We ran r2SCAN ΔSCF on r2SCAN+rVV10 geometries on a C atom (in C2H4Ga; bonded to 2 H, C and Ga; one of 2 alike) of the adsorbed product of the step O-GaEt2* → O-Ga(CH2CH2)* + C2H6 (earlier: GaEt3 binds at O-H and loses Et as C2H6) on α-cristobalite SiO2(101) with 4.9 single silanols per nm² (coverage 0.61 per nm²) (remark: its lab check passed, but had no case like this; the product may have lower forms) and found that its binding energy E_b of the carbon 1s level with respect to the vacuum level of the surface without adsorbates (calibrated to one measured line) is 288.94 eV.